Computed values

PBE run on SrCu₂O₂ in I4₁/amd, #141, biaxially strained by +1% in the (110) plane finished: mean atomic volume = 15.3 Å³/atom